Q: What does r2SCAN meta-GGA give for Ti47In16Sb [Cm]?
A: The formation enthalpy is -0.19 eV/atom.